- SnSi5C6 (C2), 10 GPa: HSE06@PBE calculated band gap 2.29 eV
- intermetallic K3Ag3Bi2 (P-6m2): PBE (remark: doubtful: so small a gap may close between the k-points) calculated band gap 0.02 eV
- intermetallic Li2PbIn (Fm-3m): PBEsol calculated band gap 0.00 eV
- tin sulfide (SnS2), freestanding sheet: HSE06@PBE calculated band gap 2.44 eV